Simulation summary

DFT-PBEsol run on Hf2 Sn1 (Cmmm), +2% biaxial strain in the (100) plane, other dimensions held finished: DOS near EF (about ±0.2 eV) = 0.704 states/eV per atom, strain energy = 12.70 meV/atom, half-trace of the in-plane stress tensor (compression negative) = 4.592 GPa
DFT (r2SCAN) run on Pb6 S3 Se1 Te2 (C2/m), +5.4% shear strain between [010] and [100] finished: strain energy = 13.28 meV/atom, shear stress τ = 2.654 GPa
PET-OMAD-S (machine-learned potential) run on C1 N1 Zr4 (Cmmm), -1% biaxial strain in the (010) plane finished: min. optical phonon freq. at Γ (imag. as negative) = -97.31 cm⁻¹
PET-OMat-S (machine-learned potential) run on As1 Mg2 Ni4 P3 (Amm2) finished: Debye temperature from elastic wave velocities = 321.4 K
DFT (r2SCAN) run on Cs2KCo3Se6 (C2/m), +2.4% biaxial strain in the (100) plane, other dimensions held finished: calculated bandgap = 1.0 eV
DFT-PBEsol run on SrGaAs (P3m1) finished: elastic tensor component C33 = 53.72 GPa, elastic tensor component C44 = 37.28 GPa, ν_VRH = 0.276, polycrystalline longitudinal sound velocity = 3.897 km s⁻¹, polycrystalline transverse sound velocity = 2.169 km s⁻¹, Debye temperature from elastic wave velocities = 245.1 K
hybrid DFT (HSE06) run on Al1 Bi2 Ga2 In1 P2 (Amm2) finished: polycrystalline longitudinal sound velocity = 4.136 km s⁻¹, polycrystalline transverse sound velocity = 2.344 km s⁻¹, Debye temperature from elastic wave velocities = 258.4 K
HSE12 run on Cu2 Li1 S4 Sb1 (I-42m) finished: calculated minimum direct energy gap = 1.967 eV, harmonic mean of the directional hole effective masses = 0.547 m_e
r2SCAN+SOC run on gallium(III) oxide (Ga₂O₃) (P6₃/mmc) finished: calculated minimum direct energy gap = 2.852 eV; vs observed: Ga2O3 (β, C2/m): smallest direct gap = 4.9 eV (ARPES)
hybrid DFT (HSE06) run on K1 Rh1 Se1 Te1 (R3m) finished: volume = 25 Å³/atom
DFT-PBEsol run on LaLuS3 (Pnma) finished: formation energy per atom = -2.2 eV atom⁻¹
optB88-vdW run on Au2AgIn (I4/mmm) finished: volume = 19 Å³/atom
DFT-PBEsol run on Ge1 Pd3 Sr2 (R-3m) finished: formation energy per atom = -0.7 eV atom⁻¹
vdW-DF3-opt1 run on Be1 Se2 Te3 Zn4 (Cm) finished: formation energy per atom = -0.5 eV atom⁻¹
DFT-PBEsol run on Al4 Nb1 (R-3m) (remark: without LO-TO splitting) finished: highest Γ-point phonon frequency = 356 cm⁻¹
DFT-PBEsol run on Al2 Cu1 Hf2 Pd1 (C2/m) finished: formation energy per atom = -0.5 eV atom⁻¹
DFT (r2SCAN) run on ZnMg3S3Se (R3m), +1% biaxial strain in the (11-20) plane finished: out-of-plane strain ε⊥ for the (11-20) orientation = -0.817 %
WC run on B2 Co2 La1 (Fddd), on the lattice of YCo2B2 finished: DOS near EF (about ±0.2 eV) = 0.435 states/eV per atom
DFT-PBEsol run on Bi1 Cs1 H1 Y1 (P3m1) finished: ε(0) = 10
hybrid DFT (HSE06) run on Al2 Ga2 In3 P7 (I-4m2), on the lattice of In3Ga2Al2As7 finished: min. optical phonon freq. at Γ (imag. as negative) = 50.67 cm⁻¹
hybrid DFT (HSE06) run on hexagonal antiperovskite Ba₃NSb finished: calculated minimum direct energy gap = 1.501 eV
HSE12s run on Pt1 V1 (P4/mmm), +3% biaxial strain in the (100) plane finished: calculated bandgap = 0.0 eV
MACE-MPA-0 (machine-learned potential) run on Al1 As3 In3 P1 (R3m), +3% uniaxial strain along [1-100], other dimensions held finished: min. optical phonon freq. at Γ (imag. as negative) = 38.35 cm⁻¹
PET-OMAD-S (machine-learned potential) run on InAlSb2 (Pmm2) finished: Hill-averaged shear modulus GH = 23.19 GPa, aggregate Young's modulus Y (VRH) = 59.51 GPa, ν_VRH = 0.283, hardness (Vickers, empirical estimate) = 3.501 GPa, polycrystalline longitudinal sound velocity = 3.901 km s⁻¹, polycrystalline transverse sound velocity = 2.144 km s⁻¹
DFT-PBEsol run on Ge2 Ir1 Mg4 Rh1 (P-6m2) (remark: without LO-TO splitting) finished: highest Γ-point phonon frequency = 315 cm⁻¹
DFT (LDA) run on rock-salt ZnS (Fm-3m) finished: DOS near EF (about ±0.2 eV) = 0.256 states/eV per atom, mean Fermi velocity ⟨vF⟩ = 3.925 10⁵ m/s
MACE-MPA-0 (machine-learned potential) run on La2 Si3 (Imm2) finished: formation energy per atom = -0.7 eV atom⁻¹
PET-OMat-S (machine-learned potential) run on PtPdPb (C2/m) finished: formation energy per atom = -0.1 eV atom⁻¹
SevenNet-0 (machine-learned potential) run on Ga2 O3 S3 Si2 (P1) finished: formation energy per atom = -1.2 eV atom⁻¹
HISS+SOC run on Be2 Cd1 Te4 Zn1 (P3m1) finished: calculated bandgap = 2.1 eV
DFT (r2SCAN) run on Ga2 Hf1 Mo5 (P-4m2) finished: volume = 16 Å³/atom
PET-MAD-S 1.6 (machine-learned potential) run on LaYSc2Au4Ga4 (C2/m) finished: polycrystalline transverse sound velocity = 2.048 km s⁻¹, Debye temperature from elastic wave velocities = 249.9 K